When the etch step (*Ge)(*GeH)2GeH + HF(g) + NH3(g) → (*Ge)(*GeH)2GeF + H2(g) + NH3(g) (HF replacing H, with NH3 as the proton's relay) on Ge(110), with one H on each top Ge atom (1.36 nm² cell) is calculated with r2SCAN+rVV10 (remark: not checked against measurements), the combined adsorption energy E_ads of both molecules in the pre-reaction complex (negative if favourable) is -0.90 eV, the overall reaction energy (isolated reactants to isolated products) is -0.42 eV, the reaction energy ΔEr (free reactants to adsorbed products, desorption excluded) is -0.74 eV and the ΔE for desorbing both volatile reaction products is 0.33 eV. When the silicon–oxygen complex (Si_Ga–O_i) in monoclinic InGaZnO4 (P2/m) (Ga and Zn ordered in rows, charge 0, spin 1/2, about C1 symmetry, nucleus: O with 1 Si at 1.70 Å and 1 Ga at 1.83 Å, 2.02 Å from the atom with the most spin) is calculated with HSE06 (remark: this charge is never the stable one), the smallest-magnitude principal value of the ¹⁷O hyperfine tensor is 0.03 MHz, the principal component of A(¹⁷O) with the second-largest magnitude is 0.83 MHz, the principal component of A(¹⁷O) with the largest absolute value is -214 MHz and the core-polarisation term of the isotropic ¹⁷O HFCC is 60.7 MHz. When the tetragonal P42/nmc phase of ZrO2 with La (3.12% of cation sites) and Al (3.12% of cation sites), charge-balanced by vacancies on 1.56% of the O sublattice (zero external stress, random alloy modelled by one Zr30LaAlO63 SQS) is calculated with r2SCAN (remark: the same calculation in r2SCAN+rVV10 missed its lab check; the tetragonal cell is distorted, and is tetragonal only on average), the mean static dielectric constant at fixed strain is 43.5, the lowest eigenvalue of the clamped static dielectric tensor is 20.3, the intermediate principal static κ at fixed strain is 47.5 and the largest principal static dielectric constant at fixed strain is 62.7. When a Ga atom (bonded to 4 O; 3.87 Å from the defect) at an O vacancy (charge +2; the missing O was bonded to 1 Ga and 2 Zn; nearest metals Zn at 2.5 Å, Zn at 2.5 Å, Ga at 2.9 Å, Ga at 3.1 Å and Ga at 3.4 Å) in amorphous GaZnO_x (Ga/Zn = 1/2) is calculated with LAK on r2SCAN geometries (remark: such values missed their lab check; a learned potential made the glass; includes a lasting rearrangement of the glass), the ⁷¹Ga quadrupole coupling constant (C_Q) is -21.9 MHz. When a surface O atom (bonded to Si, and to Hf of the adsorbate; 0.1 Å above the adsorbate-free surface's top heavy atom) beside the adsorbed product of the step O-Hf(MeCp)2(OMe)* + NH3 → O-Hf(MeCp)2(NH2)* + MeOH (earlier: Hf(MeCp)2Me(OMe) binds at O-H and loses Me as CH4) on α-cristobalite SiO2(101) surface with 4.9 single silanol groups per nm² (surface coverage 0.61 nm⁻²) is calculated with HSE06 ΔSCF on r2SCAN+rVV10 geometries (remark: its lab check passed, but had no case like this; the product may have lower forms), the O 1s binding energy (referenced to the vacuum level of the adsorbate-free surface, calibrated to one measured line) is 536.24 eV and the O 1s BE shift from the substrate signal is -1.71 eV. When the decomposition of surface-bound CFC(O)O to surface-bound CC(O)O and fluorine adatom on Rh(211) is calculated with r2SCAN+rVV10//rev-vdW-DF2 (remark: not checked against measurements; the slab's lower magnetic state isn't used), the ΔrE for separately adsorbed species is -1.16 eV. We ran harmonic transition-state theory on RPBE//rev-vdW-DF2 on the reaction Al(CH2CHCH2)(CH3)2* → Al(CH2CHCH2)(CH3)* + CH3* on Al/Ir-terminated IrAl(110) (remark: close to its periodic image, so may depend on the cell's size) and found that its log10 kf(200 °C) in s⁻¹ is 9.3, its log10 kf(300 °C) in s⁻¹ is 10.0, its log10 kf(400 °C) in s⁻¹ is 10.5, its log10(k_rev/s⁻¹) at 300 °C, per site at unit coverages is 6.3 and its log10 of the reactive sticking coefficient at 300 °C is 0.0. We ran harmonic transition-state theory on RPBE//rev-vdW-DF2 on Co(NO)* → Co* + NO* on the Co(0001) surface and found that its log10(k_rev/s⁻¹) at 300 °C, per site at unit coverages is 9.8.